Formula	Space group	Case	measured	Theory	Remark	Result
hydrogenated amorphous silicon carbon nitride (SiCN:H) with 21 at.% H (model composition Si46N32C26H28)	-	reaction Si-N + NH3 → Si-NH2 + H-N of one molecule with one Si-N bond, arithmetic mean across 3 typical bonds	-	r2SCAN+rVV10	this method missed its lab check on reaction energies; the glass is a bond-switching model; this glass's gap and easiest reactions may be those of defects; many such bonds gave no path; at some sites the attacked bond doesn't fully break	net reaction energy E_rxn (reference: molecule in vacuum and empty glass matrix, negative values favorable) 1.49 eV
pristine IrO2(110)	-	surface O atom (bonded to 2 Ir; level with the surface's top heavy atom; one of 6 alike)	-	r2SCAN ΔSCF on r2SCAN+rVV10 geometries	its lab check passed, but had no case like this; the thin slab distorts	binding energy of the O 1s photoemission line (zero at the Fermi level, calibrated using one measured line) 528.29 eV; O 1s BE shift from the substrate signal -1.79 eV; O 1s CLS in the initial-state approximation, relative to the substrate peak -1.21 eV; final-state (screening) contribution to the O 1s binding energy shift from the substrate line -0.58 eV
H–Xe pair (neutral atoms, isolated)	-	lowest electronic state found, positive when Xe carries the partial positive charge	-	scalar-relativistic r2SCAN	-	electric dipole moment at an internuclear distance of 1.2 Å -0.72 D; electric dipole moment at an internuclear distance of 1.3 Å -0.27 D; electric dipole moment at an internuclear distance of 1.4 Å 0.19 D; electric dipole moment at an internuclear distance of 1.5 Å 0.56 D; electric dipole moment at an internuclear distance of 1.6 Å 0.81 D; electric dipole moment at an internuclear distance of 1.8 Å 1.02 D
cleavage of bromine from surface-bound SiBr3, with SiBr2 and Br both staying adsorbed, on NbSi2(10-12) terminated by silicon	-	-	-	harmonic transition-state theory on r2SCAN+rVV10//rev-vdW-DF2	the same calculation in rev-vdW-DF2 missed its lab check on barriers; no saddle was found on the path	log₁₀ of the forward rate constant kf (s⁻¹) at 200 °C 11.9; log₁₀ of the forward rate constant kf (s⁻¹) at 300 °C 12.2; log₁₀ of the forward rate constant kf (s⁻¹) at 400 °C 12.4; log10 of the reverse reaction rate per site in s⁻¹ at unit coverages and 300 °C 7.4
Al on Ru's site in amorphous Ru80P20	-	mean over sites	-	PBEsol on r2SCAN geometries	not checked against measurements; a learned potential made the glass	substitutional formation energy referenced to bulk Al and bulk Ru -1.20 eV
the aqueous equilibrium [TeOF(OH)4]⁻ ⇌ [TeO2F(OH)3]²⁻ + H⁺	-	-	-	r2SCAN-D4/SMD//B3LYP-D4 with 12 explicit outer waters	the same calculation in ωB97M-V/SMD missed its lab check; the method's mean absolute error on like measurements is 2.6 log units	acidity constant pK_a at 25 °C 6.1
wurtzite Al0.67Sc0.33N with Ga on 8.33% of the cation sites	-	stress-free, one quasi-random Al28Sc16Ga4N48 cell, lowest unconstrained path found for polarization reversal in 48 formula units	-	DFT (LDA)	not checked against measurements	energy barrier to polarisation reversal, ΔEb 62.5 meV per formula unit
alpha-ThSi2-type LaSi2	-	-	a = 4.31 Å	DFT-r2SCAN	-	cell length a 4.376 Å; cell length c 13.696 Å
Sn at the coincidence interface of Cu(111) with Al-terminated wurtzite AlN(0001)	-	one solute atom per 0.72 nm², matched at 13:9 surface cells, rotated by 13.9°, AlN strained by -2.2% and -2.2%	-	DFT-r2SCAN	not checked against measurements; an idealized interface, with no sites tried inside the AlN; the conductor would break within itself first	free-surface segregation energy of a substitutional solute in copper, segregated to the Cu fracture surface (negative if bound) -1.50 eV
amorphous In-Ga-Zn-O (In:Ga:Zn = 2:1:1)	-	O atom (bonded to 2 In and 1 Zn; 3.03 Å from the defect) at an O vacancy holding one H (charge -1; as H on metal; the missing O was bonded to 4 In; nearest metals In at 1.9 Å, In at 2.4 Å, In at 2.7 Å, In at 2.9 Å and In at 3.5 Å)	-	LAK on r2SCAN geometries	such values missed their lab check; a learned potential made the glass; it may ionize in a larger cell; metals trap two of the electrons, and in HSE06 such forms are almost never as stable as charge +1	¹⁷O quadrupolar coupling constant C_Q 4.27 MHz
amorphous In-Ga-Zn-O (In:Ga:Zn = 4:2:3)	-	O atom (neighbours Ga at 1.94 Å (which has 5 O), Ga at 2.00 Å (5 O), In at 2.18 Å (5 O), In at 2.22 Å (6 O)), quenched, defect-free, sample ID 1, 1 eV broadening applied, energy calibrant: measured ZnO peak	-	r2SCAN with half a core hole	not checked against measurements; a learned potential made the glass	O K-edge XANES peak height (absolute cross section, peak 1 of 4) 0.84 Mb; X-ray absorption cross-section σ at the 2nd of 4 O K-edge peaks 0.95 Mb; O K-edge NEXAFS cross section at the 3rd of 4 maxima 1.08 Mb; peak absorption cross section σ_peak at the oxygen K edge (4th peak out of 4) 0.43 Mb
layered hexagonal (held flat) GaN with Dy on 33.3% of the cation sites	-	stress-free, one quasi-random Ga32Dy16N48 cell	-	r2SCAN+rVV10	not checked against measurements	cell length a 3.536 Å; cell length c 4.826 Å
surface reaction Mo(CO)2(ads) → Mo(CO)(ads) + CO(ads) on Mo/N-terminated β-Mo2N(001)	-	-	-	harmonic transition-state theory on optB88-vdW//rev-vdW-DF2	the same calculation in rev-vdW-DF2 missed its lab check on barriers; the saddle has no imaginary mode on a rigid slab	log10 of the reverse reaction rate per site in s⁻¹ at unit coverages and 300 °C 10.9
W(110) (clean surface)	-	C atom (bonded to 3 H and C) of intact adsorbed BuOH, areal coverage of 0.88 per square nanometer	-	RPBE ΔSCF on r2SCAN+rVV10 geometries	its lab check passed, but had no case like this; the hole is probably overscreened in this small cell	binding energy of the C 1s photoemission line (zero at the Fermi level, calibrated using one measured line) 284.83 eV
Cd substitutional at the Sn site of freestanding single-layer 1T-SnS2	-	-	-	DFT-HSE06	one charge is never the lowest in HSE06 (negative U); such values missed their lab check	E(0/-) - E_VBM 1.84 eV; E_CBM - E(0/-) 0.68 eV; (0/-1) charge transition level relative to the vacuum level -5.60 eV; E(-/2-) - E_VBM 1.81 eV; E_CBM - E(-/2-) 0.71 eV; (-1/-2) charge transition level relative to the vacuum level -5.63 eV
In-Zn-O in the amorphous phase (In:Zn at. ratio 1:1)	-	Zn atom (bonded to 4 O; 3.44 Å from the defect) at interstitial H (charge +1; as a hydroxyl; nearest metals In at 2.3 Å, Zn at 2.5 Å, In at 2.6 Å, In at 2.6 Å and In at 2.9 Å)	-	DFT-r2SCAN	such values missed their lab check; a learned potential made the glass	QCC C_Q for Zn-67 32.4 MHz; η (EFG) 0.53
180° wall between polar domains on the (21-30) plane of wurtzite ZnO	-	kinked IDB*, kink spacing 2½ cells, migrating by kink motion, +1% biaxial strain perpendicular to the polar axis	-	DFT-r2SCAN	not checked against measurements	wall energy 176 mJ/m²; areal energy barrier for rigid domain-wall motion by one step 75.7 mJ/m²; polarization jump across the domain wall 160.7 μC cm⁻²
alpha-quartz SiO2	-	N atom occupying an O lattice site paired with an As atom occupying a Si lattice site, charge +1, spin 1/2, about C1 symmetry, nucleus: N with 1 As at 1.76 Å and 1 Si at 1.76 Å, part of the defect and with the most spin	-	DFT-HSE06	-	isotropic hyperfine parameter A_iso of ¹⁴N 26.1 MHz; dipolar hyperfine coupling T of ¹⁴N (A∥ = A_iso + 2T) 41.1 MHz; ¹⁴N nuclear quadrupole coupling constant -5.36 MHz; quadrupole asymmetry parameter 0.61; ∫(ρ↑ − ρ↓) dV over the atom's Voronoi cell 0.886 electrons; s-projected spin magnetization within the atom's PAW sphere 0.020 electrons
HfO2	Pca21	vacancy of O, charge -1, spin 1/2, on the O site with 4 Hf at a mean 2.18 Å, about C1 symmetry, nucleus: Hf with 6 O at 2.04 to 2.23 Å, 3.38 Å from the atom with the most spin	-	PBEsol on HSE06 geometries	hardly checked against measurements for such a metal; the electron may be partly the host's own; the orbital term is left out, and may be large; the isotropic part lacks core polarization	Hf-177 isotropic HFCC 53.3 MHz; axial part (A∥ − A_iso)/2 of the ¹⁷⁷Hf hyperfine tensor 4.61 MHz
wurtzite GaN	P63mc	Mn on Ga's site, net spin 3 μB at charge +1 and 4 μB at charge 0	-	HISS	such values missed their lab check	Franck–Condon relaxation energy in charge state +1 after a vertical transition from charge state 0 0.59 eV; electron–phonon coupling strength (Huang–Rhys factor) in charge state +1, from the geometry of charge state 0 11; effective phonon energy ħΩ in charge state +1, along the +1/0 configuration coordinate 49 meV; Franck–Condon relaxation energy in charge state 0 after a vertical transition from charge state +1 0.75 eV; electron–phonon coupling strength (Huang–Rhys factor) in charge state 0, from the geometry of charge state +1 13; effective phonon energy ħΩ in charge state 0, along the +1/0 configuration coordinate 52 meV
Si2Cl6* dissociation to 2 SiCl3* on the Si termination of Mo5Si3(110)	-	-	-	optB88-vdW//rev-vdW-DF2	the same calculation in rev-vdW-DF2 missed its lab check; the path may rise further; a lower path, on which other bonds change too, may exist; only an estimate, as no saddle converged	ETS − EIS, with the adsorbed reactant as initial state 0.70 eV; transition-state level on the energy profile, with the gas-phase reactant as zero 0.01 eV
amorphous In-Ga-Zn-O (In:Ga:Zn = 1:1:2)	-	H atom (of a hydroxyl; nearest O at 0.986 and 1.91 Å; its O has Ga at 2.07 Å (which has 5 O), In at 2.21 Å (6 O), In at 2.46 Å (5 O)) at interstitial H (charge -1; as a hydroxyl; nearest metals Ga at 2.5 Å, In at 2.7 Å, Ga at 2.8 Å, In at 3.0 Å and Zn at 3.1 Å)	-	LAK on r2SCAN geometries	such values missed their lab check, which had only other elements; a learned potential made the glass; the structure isn't a minimum in HSE06; metals trap two of the electrons, and in HSE06 such forms are almost never as stable as charge +1; includes a lasting rearrangement of the glass	²H quadrupole coupling C_Q (eQV_zz/h) 0.235 MHz; η (EFG) 0.04
P–Ga pair (neutral atoms, isolated)	-	lowest state found, impact parameter b = 0, vs. Ecm	-	scalar-relativistic Hartree-Fock	not checked against measurements	classical turning point at 1000 eV 0.4849 Å; classical turning point at 3000 eV 0.3223 Å
amorphous Ta2O5 with 4.7 OH/nm²	-	reaction O-H* + HfCp2Cl2 → O-Hf(C5H5)Cl2* + CpH (HfCp2Cl2 = dichlorobis(cyclopentadienyl)hafnium), 1.27 nm² of surface per supercell	-	HSE06-D3(BJ)//r2SCAN+rVV10	not checked against measurements; one patch of a glass that a learned potential made; the slab has a lower form	reaction energy to the adsorbed products, relative to the separated reactants -1.63 eV; net reaction energy with reactants and products at infinite separation -0.93 eV; product desorption energy 0.69 eV